Simulation summary

Task: estimate the GGA-PBEsol result for SbAs3 (R3m) (remark: doubtful: it includes the strain energy of another functional's geometry).
Answer: mixing enthalpy (reference states: Sb and As, both in space group R-3m) 13.34 meV/atom